{"compound": "LiSn2As2", "space_group": "R-3m", "method": "rev-vdW-DF2", "ionisation energy of a free-standing layer [eV]": 4.83, "work function difference ΔΦ between the two faces of a free-standing layer [eV]": 0.00, "calculated band gap shift of the free-standing single layer relative to the bulk [eV]": 0.00, "net magnetic moment per unit area of a freestanding monolayer [μB per nm²]": 0, "area-normalized exfoliation energy [meV Å⁻²]": 57.3}